{"formula": "gaseous VO(OH)2⁻", "case": "triplet, anion of: dihydroxooxovanadium", "xc": "ωB97X-D3(BJ)", "vibrational zero-point energy [eV]": 0.735, "lowest harmonic vibrational frequency [cm⁻¹]": 92, "ω_max (harmonic) [cm⁻¹]": 3933}
{"formula": "a-Al2O3 with OH coverage of 7.2 nm⁻²", "case": "C atom (bonded to 3 H and In; one of 3 alike) of intact adsorbed InMe3, adsorbate coverage of 0.90 per nm²", "xc": "PBEsol ΔSCF on r2SCAN+rVV10 geometries", "remark": "its lab check passed, but had no case like this; one small patch, and a learned potential made the glass; the surface is metastable, as it has a lower form; at best metastable, as a reacted form is lower; a bond of the surface opens", "EB(C 1s) (adsorbate-free surface E_vac = 0, calibrated to one experimental line) [eV]": 287.97}
{"formula": "cubic ordered InAs0.25P0.75", "sg": "P-43m", "case": "interstitial sodium atom (Na_{i}), atomically ordered alloy, growth limit most favourable to defect formation, sodium chemical potential of -0.7 eV measured from the element", "xc": "r2SCAN+rVV10 with HSE06 band edges + a hydrogenic model with r2SCAN's band mass", "remark": "a lower state may be missing; not checked against measurements", "E_f(q = 0, EF = E_VBM) [eV]": 1.05}
{"formula": "the gas-phase dissociation Ni(CO)3(py)⁻ → Ni(CO)3⁻ + pyridine", "case": "py: pyridine", "xc": "ωB97M-V//ωB97X-D3(BJ)", "remark": "not checked against measurements; the double hybrid and the other functionals disagree", "energy of dissociation at 0 K [eV]": 0.07}
{"formula": "fluorinated bixbyite In2O3(111) with 3.4 F/nm²", "case": "top In atom (originally bonded to 3 O and 3 F) carrying 2 hfac (the surface has 2 F fewer), simulation cell with a 1.78 nm² cross-section parallel to the surface", "xc": "r2SCAN+rVV10", "remark": "a state may be metastable", "q_Bader(In) [e]": 1.99, "overall QTAIM (Bader) charge of the ligands [e]": -1.60, "outward shift of the In atom [Å]": 0.13, "length of the shortest bond between In and a surface atom [Å]": 2.08, "residual coordination number of the In atom to the surface": 4}
{"formula": "interstitial O near the interface of SiO2 on Si3N4", "case": "1.9 Å into the amorphous SiO2 from interface 1, bonded to 2 Si at charge +2, bonded to 2 Si at charge -2", "xc": "hybrid DFT (HSE06)", "remark": "one site in one model; includes a wider rearrangement of the stack; the defect moves or rebonds away from this site; this method missed its lab check", "0/-2 CTL referenced to the VBM of amorphous Si3N4 [eV]": 2.34, "E_CBM(a-Si3N4) − ε(0/-2) [eV]": 2.11, "0/-2 CTL referenced to the VBM of amorphous SiO2 [eV]": 4.75, "E_CBM(a-SiO2) − ε(0/-2) [eV]": 2.73}
{"formula": "Si dangling bond (backed by two C and one N) with added H near the interface of nitrided SiO2 on 4H-SiC(11-20)", "case": "0.7 Å deep in the 4H-SiC, measured from interface 1", "xc": "DFT (r2SCAN)", "remark": "one site in one model; a lower structure may be missing; the same calculation in HSE06 missed its lab check", "defect passivation energy (products minus reactants) for a molecular H2 reservoir, with EF midway between the VBM and CBM of 4H-SiC [eV]": -1.63}
{"formula": "gaseous SnH2(NMe3)", "case": "name: dihydrido(trimethylamine)tin", "xc": "ωB97M-V without VV10//ωB97X-D3(BJ)", "molecular dipole moment [D]": 4.50}
{"formula": "Be + Ru system (two neutral atoms in free space)", "case": "lowest-lying state found, unrestricted orbitals", "xc": "scalar-relativistic LDA", "remark": "unlike r2SCAN's", "net number of unpaired spins at a separation of 1.1 Å": 0.00}
{"formula": "hexagonal ruthenium metal", "sg": "P6_3/mmc", "case": "randomly distributed Al_Ru substitutional defects, c = 12.0/100 per lattice site", "xc": "DFT (PBEsol)", "typical nearest-neighbour Al–Al separation [Å]": 2.73, "typical nearest-neighbor distance from Al to Ru [Å]": 2.62, "typical nearest-neighbour Ru–Ru separation [Å]": 2.60}
{"formula": "H-passivated 4H-SiC(000-1)", "case": "reaction SiHCl(g) + H* → SiH2Cl* (insertion in a surface bond) at a surface C atom, cell cross-section 0.98 nm² parallel to the surface", "xc": "ωB97M-V//r2SCAN+rVV10", "remark": "not checked against measurements", "binding energy before reaction (negative if bound) [eV]": -0.33, "reaction energy relative to the separated reactants [eV]": -2.49}
{"formula": "gas-phase dissociative ionization e⁻ + CH3CO → CH2=C=O⁺ + H + 2 e⁻", "case": "parent molecule: acetyl radical", "xc": "B2GP-PLYP-D3(BJ)//ωB97X-D3(BJ)", "remark": "not checked against measurements", "0 K thermochemical threshold energy [eV]": 11.25}